Relaxed structures from a DFT study of interstitial Cu at the P core of the 90° Shockley partial in InP (F-43m)

They can include metastable forms and reference structures, such as a clean host or a free molecule. Learned potentials proposed many of the starting structures, and made any amorphous part.

The defect in the dipole's cell (CuIn288P288, charge -1), relaxed in r2SCAN:
577
Lattice="20.4103 -20.5032 0.021 22.9027 20.5032 -0.0398 0 0 16.707" pbc="T T T"
P 11.41 -10.682 0.011
P 21.133 -7.265 0.004
P 28.299 -7.266 0.006
In 8.954 -6.37 0.008
In 23.542 -6.397 0.002
In 30.701 -6.447 0.017
P 30.778 -3.896 0.036
P 8.855 -3.815 0.009
P 23.679 -3.841 0.005
In 3.979 -2.981 0.002
In 18.926 -2.991 -0.001
In 26.084 -2.961 -0.005
P 19.354 -0.458 -0.008
P 26.46 -0.418 -0.004
In 1.177 0.438 0.037
In 8.189 0.406 0.032
P 22.063 2.99 -0.007
P 29.307 2.985 0.01
In 17.377 3.894 -0.007
In 24.481 3.864 -0.005
P 17.444 6.436 -0.005
P 24.595 6.422 -0.008
P 31.859 6.355 0.022
In 34.287 7.233 -0.024
In 19.831 7.284 -0.013
In 27.014 7.274 -0.001
P 19.841 9.836 -0.018
P 27.05 9.835 -0.015
In 15.043 10.622 0.01
In 22.238 10.69 -0.021
In 29.472 10.685 -0.008
P 15.011 13.166 0.046
P 22.191 13.246 -0.03
P 29.442 13.248 -0.027
In 24.594 14.101 -0.033
P 3.583 -0.44 0.078
In 31.789 3.77 0.076
In 33.178 -3.131 0.204
In 14.541 0.591 0.195
P 33.8 -0.642 0.749
In 12.055 0.594 1.464
P 35.902 -0.605 1.591
P 12.753 -3.724 1.926
In 12.672 -6.302 2.026
In 36.488 -3.106 2.016
P 29.932 -0.482 2.04
In 40.857 0.447 2.026
P 11.422 3.037 2.013
In 6.759 3.899 2.031
In 13.785 3.938 2.045
In 9.066 7.283 2.028
P 20.848 16.642 2.035
In 23.232 17.512 2.037
P 22.854 20.059 2.04
P 17.622 -17.507 2.076
In 20.032 -16.646 2.091
P 19.909 -14.093 2.088
P 27.083 -14.058 2.066
In 15.014 -13.277 2.091
In 22.316 -13.239 2.089
P 15.029 -10.695 2.087
P 22.283 -10.684 2.087
P 29.448 -10.681 2.075
In 31.861 -9.906 2.082
In 10.212 -9.77 2.105
In 17.456 -9.83 2.092
In 24.683 -9.818 2.089
P 31.848 -7.372 2.086
P 17.511 -7.264 2.099
P 24.716 -7.265 2.089
P 10.232 -7.182 2.095
In 19.938 -6.409 2.094
In 27.117 -6.416 2.088
P 20.085 -3.85 2.103
P 27.21 -3.862 2.084
P 5.232 -3.816 2.103
In 22.508 -2.971 2.091
In 29.606 -3.027 2.095
In 7.656 -2.917 2.139
In 15.278 -2.933 2.059
P 15.9 -0.447 2.116
P 22.871 -0.425 2.097
In 4.808 0.434 2.146
In 18.272 0.418 2.108
In 25.287 0.465 2.071
P 4.397 2.978 2.072
P 18.504 2.974 2.081
P 25.672 3.006 2.092
In 35.505 3.703 2.051
In 20.894 3.853 2.087
In 28.124 3.852 2.107
P 35.492 6.306 2.053
P 21.002 6.411 2.078
P 28.223 6.416 2.093
P 13.839 6.472 2.076
In 30.663 7.242 2.115
In 16.247 7.253 2.082
In 23.403 7.281 2.082
P 16.25 9.796 2.09
P 23.437 9.841 2.072
P 30.701 9.825 2.083
In 18.636 10.662 2.073
In 25.846 10.702 2.073
P 18.589 13.214 2.059
P 25.816 13.263 2.062
In 20.972 14.086 2.054
In 28.233 14.128 2.067
In 34.232 -6.553 2.181
P 32.995 2.859 2.192
P 34.167 -4.02 2.335
P 7.256 -0.377 2.257
In 32.277 0.379 2.543
P 12.323 -0.423 3.855
In 37.08 0.416 3.887
P 39.569 -0.437 4.03
P 13.858 -7.19 4.148
P 37.689 -3.886 4.124
In 11.649 -2.887 4.088
In 28.799 0.422 4.103
P 14.92 2.968 4.12
P 36.837 2.961 4.11
P 7.877 3.104 4.141
In 39.275 3.83 4.112
In 10.267 3.939 4.112
P 10.256 6.479 4.118
In 34.299 7.227 4.15
P 22.177 13.237 4.144
P 29.512 13.318 4.149
In 17.388 14.059 4.142
In 24.577 14.097 4.145
P 24.443 16.652 4.131
In 19.63 17.525 4.1
P 21.226 -17.519 4.177
In 23.627 -16.66 4.181
P 16.269 -14.111 4.171
P 23.503 -14.107 4.177
In 18.689 -13.251 4.174
In 25.898 -13.251 4.171
P 11.417 -10.687 4.185
P 18.672 -10.691 4.175
P 25.849 -10.7 4.174
In 28.248 -9.875 4.168
In 13.83 -9.774 4.167
In 21.086 -9.833 4.175
P 21.135 -7.276 4.177
P 28.241 -7.336 4.175
In 30.656 -6.603 4.177
In 16.308 -6.371 4.183
In 23.54 -6.403 4.175
In 9.036 -6.242 4.188
P 30.618 -4.083 4.158
P 16.424 -3.808 4.193
P 23.673 -3.848 4.176
P 9.073 -3.636 4.196
In 3.943 -2.987 4.177
In 18.89 -2.972 4.187
In 26.076 -2.981 4.169
P 3.537 -0.445 4.174
P 26.407 -0.433 4.171
In 1.127 0.432 4.155
In 14.718 0.396 4.196
In 21.742 0.442 4.212
P 29.334 2.949 4.196
P 22.068 2.991 4.179
In 17.311 3.818 4.162
In 24.482 3.871 4.178
P 31.869 6.344 4.217
P 17.411 6.376 4.167
P 24.605 6.432 4.171
In 19.802 7.247 4.166
In 12.655 7.283 4.165
In 27.023 7.298 4.174
P 12.642 9.819 4.169
P 19.829 9.804 4.157
P 27.076 9.864 4.161
In 15.055 10.596 4.185
In 22.222 10.679 4.158
In 29.501 10.738 4.162
P 15.036 13.13 4.216
P 19.326 -0.439 4.251
In 31.835 3.758 4.284
In 32.915 -3.148 4.403
In 8.376 0.589 4.382
P 32.219 -0.659 5.017
In 10.855 0.588 5.655
P 30.19 -0.636 5.977
P 36.165 -0.492 6.053
P 17.591 -17.52 6.249
In 29.576 -3.128 6.232
In 36.498 -3.044 6.207
In 40.784 0.426 6.151
P 11.431 3.038 6.177
In 35.625 3.83 6.247
In 13.821 3.856 6.224
P 13.833 6.411 6.239
P 35.554 6.394 6.239
In 9.065 7.275 6.219
P 23.431 9.832 6.247
In 18.633 10.653 6.241
In 25.841 10.689 6.247
P 18.591 13.206 6.221
P 25.804 13.248 6.231
In 20.968 14.099 6.225
In 28.219 14.107 6.229
P 20.832 16.66 6.197
In 23.219 17.527 6.211
P 22.831 20.076 6.194
In 20.011 -16.664 6.259
P 19.896 -14.106 6.266
P 27.08 -14.066 6.273
In 22.306 -13.252 6.266
In 15.066 -13.228 6.26
P 15.05 -10.661 6.251
P 22.273 -10.693 6.267
P 29.446 -10.683 6.26
In 31.853 -9.884 6.283
In 10.22 -9.777 6.276
In 17.476 -9.817 6.262
In 24.672 -9.828 6.259
P 17.528 -7.258 6.257
P 24.702 -7.275 6.266
P 31.839 -7.347 6.291
P 10.235 -7.188 6.274
In 34.238 -6.559 6.31
In 19.952 -6.406 6.265
In 27.106 -6.447 6.266
In 12.673 -6.305 6.262
P 20.101 -3.852 6.263
P 27.179 -3.894 6.266
P 5.208 -3.844 6.253
P 12.743 -3.721 6.27
In 22.524 -2.977 6.271
In 7.62 -2.924 6.259
In 15.249 -2.916 6.307
P 7.002 -0.435 6.307
P 22.926 -0.436 6.281
In 4.636 0.426 6.287
In 18.111 0.428 6.332
In 25.326 0.466 6.278
P 4.382 2.983 6.254
P 18.476 2.972 6.262
P 25.678 3.01 6.267
In 20.879 3.841 6.263
In 6.756 3.888 6.255
In 28.121 3.861 6.256
P 20.994 6.403 6.257
P 28.226 6.423 6.261
In 16.234 7.226 6.256
In 23.396 7.272 6.257
In 30.66 7.27 6.279
P 16.251 9.769 6.264
P 30.699 9.844 6.254
P 34.195 -4.024 6.379
P 15.651 -0.379 6.426
P 33.21 2.928 6.365
In 33.846 0.435 6.626
P 10.577 -0.439 8.028
In 29.091 0.44 8.236
In 37.301 0.398 8.177
P 21.218 -17.519 8.348
In 25.892 -13.201 8.345
P 25.866 -10.654 8.349
In 13.843 -9.803 8.348
In 28.27 -9.823 8.345
P 13.897 -7.233 8.326
P 37.696 -3.93 8.28
In 3.97 -2.977 8.347
In 11.273 -2.907 8.259
P 39.708 -0.452 8.298
P 26.617 -0.431 8.278
In 1.133 0.432 8.333
P 36.875 2.936 8.322
P 7.93 2.981 8.321
P 29.391 2.983 8.312
P 14.998 3.104 8.338
In 10.291 3.893 8.276
In 39.286 3.853 8.311
P 10.25 6.44 8.302
P 24.596 6.421 8.348
In 12.651 7.249 8.325
In 34.317 7.23 8.346
In 19.826 7.288 8.343
P 12.64 9.79 8.341
P 19.838 9.839 8.337
P 27.051 9.83 8.339
In 15.049 10.586 8.349
In 22.233 10.698 8.331
In 29.471 10.687 8.346
P 29.441 13.249 8.327
P 22.184 13.255 8.314
In 17.39 14.026 8.308
In 24.588 14.109 8.317
P 24.461 16.665 8.295
In 19.635 17.494 8.297
In 23.615 -16.655 8.357
P 16.278 -14.091 8.354
P 23.508 -14.097 8.354
In 18.698 -13.237 8.357
P 11.422 -10.683 8.37
P 18.675 -10.676 8.356
In 21.09 -9.822 8.357
P 21.138 -7.262 8.359
P 28.288 -7.273 8.357
In 30.69 -6.454 8.374
In 8.954 -6.371 8.363
In 16.337 -6.397 8.352
In 23.548 -6.395 8.359
P 30.736 -3.897 8.358
P 8.855 -3.815 8.363
P 16.49 -3.844 8.35
P 23.696 -3.836 8.36
In 18.937 -2.987 8.363
In 26.107 -2.963 8.36
P 19.373 -0.454 8.361
P 3.552 -0.439 8.408
In 8.189 0.405 8.383
In 21.783 0.439 8.368
P 22.067 2.99 8.353
In 31.875 3.798 8.405
In 17.373 3.898 8.353
In 24.484 3.863 8.356
P 17.439 6.439 8.352
P 31.881 6.374 8.359
In 27.017 7.267 8.354
P 15.024 13.122 8.366
In 33.145 -3.168 8.518
In 14.537 0.593 8.554
P 33.834 -0.703 8.935
In 12.05 0.595 9.82
P 35.809 -0.639 10.003
P 12.754 -3.723 10.281
In 40.912 0.483 10.341
P 17.626 -17.486 10.437
In 20.042 -16.638 10.441
P 19.917 -14.085 10.443
P 27.079 -14.058 10.419
In 15.024 -13.271 10.444
In 22.324 -13.233 10.443
P 15.038 -10.689 10.442
P 22.29 -10.677 10.442
P 29.439 -10.679 10.432
In 31.845 -9.891 10.445
In 17.464 -9.823 10.446
In 24.69 -9.81 10.444
P 24.726 -7.256 10.445
P 10.234 -7.184 10.449
In 27.126 -6.402 10.445
In 12.674 -6.302 10.38
P 5.226 -3.815 10.449
P 27.241 -3.846 10.449
In 36.489 -3.122 10.361
In 15.28 -2.932 10.414
P 29.984 -0.463 10.419
P 22.989 -0.424 10.444
In 25.457 0.436 10.42
P 4.391 2.979 10.42
P 11.42 3.038 10.368
P 18.504 2.979 10.438
P 25.708 2.992 10.429
In 35.55 3.656 10.429
In 28.162 3.813 10.434
In 6.754 3.899 10.383
In 13.782 3.94 10.401
In 20.894 3.859 10.442
P 35.518 6.278 10.423
P 21.001 6.416 10.433
P 28.242 6.388 10.43
P 13.838 6.473 10.432
In 9.062 7.284 10.384
In 16.244 7.257 10.441
In 23.402 7.284 10.435
P 23.435 9.844 10.423
P 30.704 9.824 10.431
In 18.631 10.665 10.426
In 25.845 10.702 10.424
P 18.585 13.217 10.41
P 25.812 13.264 10.41
In 20.972 14.083 10.404
In 28.229 14.128 10.418
P 20.85 16.639 10.379
In 23.234 17.511 10.384
P 22.886 20.063 10.378
In 10.217 -9.772 10.46
P 31.826 -7.356 10.459
P 17.523 -7.256 10.454
In 34.242 -6.629 10.495
In 19.952 -6.4 10.451
P 20.115 -3.841 10.46
In 22.546 -2.962 10.456
In 29.645 -3.011 10.463
In 7.65 -2.915 10.488
P 15.901 -0.444 10.471
In 4.795 0.434 10.478
In 18.272 0.423 10.466
P 33.021 2.904 10.526
In 30.673 7.242 10.458
P 16.246 9.8 10.45
P 34.199 -4.126 10.585
P 7.246 -0.376 10.602
In 32.351 0.416 10.657
Cu 35.386 -0.474 12.173
P 12.318 -0.423 12.208
In 11.645 -2.888 12.44
P 21.231 -17.511 12.531
In 23.633 -16.653 12.534
P 16.295 -14.06 12.534
P 23.512 -14.098 12.531
In 18.717 -13.221 12.533
In 25.906 -13.237 12.526
P 11.422 -10.692 12.539
P 18.688 -10.667 12.531
P 25.862 -10.683 12.53
In 13.831 -9.774 12.521
In 21.103 -9.815 12.532
In 28.258 -9.843 12.526
P 21.155 -7.259 12.533
P 28.26 -7.299 12.536
P 13.861 -7.189 12.502
In 30.659 -6.502 12.55
In 16.311 -6.369 12.536
In 23.563 -6.385 12.536
In 9.032 -6.241 12.539
P 37.701 -3.88 12.474
P 16.432 -3.805 12.544
P 23.723 -3.831 12.539
P 9.068 -3.635 12.546
In 3.946 -2.989 12.528
In 18.9 -2.968 12.534
P 39.88 -0.452 12.468
P 3.556 -0.444 12.522
In 1.157 0.443 12.496
In 14.713 0.397 12.547
In 21.783 0.437 12.533
P 14.919 2.97 12.473
P 22.083 2.99 12.521
P 36.915 2.994 12.531
P 7.873 3.106 12.493
In 17.308 3.826 12.516
In 10.264 3.942 12.466
In 24.503 3.86 12.517
In 39.328 3.901 12.494
P 17.408 6.384 12.527
P 24.613 6.424 12.513
P 10.256 6.483 12.472
In 34.308 7.219 12.505
In 12.653 7.292 12.519
In 19.8 7.253 12.52
In 27.034 7.282 12.511
P 12.643 9.829 12.521
P 19.826 9.809 12.512
P 27.078 9.853 12.506
In 15.056 10.612 12.549
In 22.221 10.679 12.511
In 29.501 10.732 12.513
P 22.175 13.236 12.496
P 29.51 13.314 12.499
In 17.389 14.067 12.495
In 24.577 14.094 12.496
P 24.445 16.65 12.48
In 19.66 17.476 12.476
P 30.665 -3.969 12.567
In 33.044 -3.197 12.648
In 26.139 -2.958 12.558
P 19.355 -0.436 12.59
P 26.569 -0.422 12.555
In 29.027 0.421 12.633
P 29.347 2.975 12.555
In 31.822 3.778 12.629
P 31.874 6.359 12.561
P 15.032 13.146 12.579
P 33.258 -0.701 12.698
In 37.616 0.548 12.737
In 8.368 0.589 12.73
In 10.849 0.589 14.007
P 36.004 -0.504 14.431
P 11.43 3.038 14.529
P 17.624 -17.513 14.622
In 20.037 -16.646 14.625
P 19.915 -14.09 14.624
P 27.084 -14.06 14.627
In 15.034 -13.251 14.621
In 22.323 -13.235 14.622
P 15.039 -10.676 14.606
P 22.291 -10.676 14.622
P 29.452 -10.672 14.612
In 31.855 -9.86 14.629
In 10.216 -9.775 14.623
In 17.467 -9.824 14.616
In 24.691 -9.802 14.615
P 17.525 -7.263 14.61
P 31.849 -7.322 14.637
P 10.232 -7.186 14.624
P 24.736 -7.246 14.625
In 19.95 -6.408 14.616
In 27.14 -6.385 14.628
In 12.671 -6.305 14.613
P 20.103 -3.853 14.611
P 5.208 -3.845 14.607
P 27.283 -3.829 14.647
P 12.742 -3.721 14.62
In 22.527 -2.976 14.615
In 36.547 -3.002 14.57
In 7.619 -2.923 14.612
P 22.933 -0.437 14.617
In 4.638 0.429 14.646
In 40.973 0.448 14.602
In 25.339 0.458 14.602
P 4.384 2.986 14.609
P 18.481 2.972 14.608
P 25.678 3.007 14.615
In 20.886 3.84 14.604
In 35.569 3.751 14.627
In 6.758 3.893 14.609
In 13.82 3.857 14.576
In 28.118 3.869 14.624
P 35.521 6.341 14.598
P 13.835 6.413 14.588
P 20.998 6.402 14.605
P 28.223 6.429 14.613
In 16.231 7.24 14.616
In 9.068 7.285 14.572
In 23.402 7.268 14.601
In 30.66 7.262 14.635
P 16.246 9.787 14.633
P 23.433 9.828 14.596
P 30.699 9.839 14.608
In 18.632 10.658 14.597
In 25.844 10.684 14.594
P 18.59 13.21 14.579
P 25.805 13.244 14.582
In 20.976 14.084 14.589
In 28.22 14.105 14.582
P 20.855 16.641 14.575
In 23.243 17.513 14.576
P 22.962 20.071 14.583
In 34.245 -6.512 14.682
In 15.247 -2.916 14.654
In 29.685 -2.931 14.667
P 7.002 -0.435 14.663
P 30.275 -0.433 14.721
In 18.115 0.427 14.663
P 33.093 2.902 14.73
P 34.222 -3.982 14.75
P 15.654 -0.38 14.771
In 32.977 0.326 14.988
P 10.577 -0.438 16.381
In 37.33 0.419 16.409
In 11.273 -2.906 16.611
P 39.734 -0.45 16.634
In 28.886 0.444 16.634
In 10.292 3.895 16.629
P 21.231 -17.517 16.716
In 23.625 -16.65 16.717
P 16.273 -14.091 16.708
P 23.515 -14.092 16.711
In 18.694 -13.237 16.71
In 25.898 -13.195 16.7
P 18.672 -10.677 16.709
P 25.873 -10.648 16.704
In 13.834 -9.809 16.7
In 21.088 -9.823 16.708
In 28.276 -9.815 16.698
P 13.891 -7.238 16.678
In 16.331 -6.402 16.702
P 37.701 -3.929 16.652
P 16.481 -3.848 16.699
In 21.755 0.442 16.689
P 36.87 2.939 16.683
P 7.932 2.982 16.675
P 15 3.103 16.688
In 39.283 3.855 16.667
P 10.254 6.442 16.653
In 12.655 7.251 16.674
P 12.646 9.792 16.681
In 17.391 14.03 16.669
P 24.472 16.657 16.664
In 19.641 17.497 16.657
